First-principles data

* Si(110) with adsorbed H covering the rest of the surface, band of the umbrella of GeH3 bonded to Si (one mode per cell) at the reacting site before the step GeH3* → GeH* + H2(g) (at two bonded surface atoms (Si-GeH3 and Si-H)), simulation cell of 1.3 nm²: DFT (PBEsol) (remark: not checked against measurements) infrared intensity (per cell, field normal to the surface) 66 km/mol
* (10-10) surface of AlN with one OH group bonded to each outermost aluminum and one hydrogen atom to each outermost nitrogen, band of the N-H stretch of weakly hydrogen-bonded NH bonded to three Al (6 modes per cell), simulation cell of 0.9 nm²: r2SCAN+rVV10 (remark: not checked against measurements) infrared intensity (per cell, field normal to the surface) 96 km/mol